At the DFT-r2SCAN level, a (150) slab of YRuSi2 [Cmcm, No. 63] shows a work function of 4.08 eV.